formula & space group & case & theory & V/N [Å3/atom] \\
\hline
rock-salt CaSe & Fm-3m & +1.2% biaxial strain in the (001) plane & SevenNet-0 (machine-learned potential) & 27.0 \\
PtAl$_3$ & P-6m2 & - & DFT (PBEsol) & 15.6 \\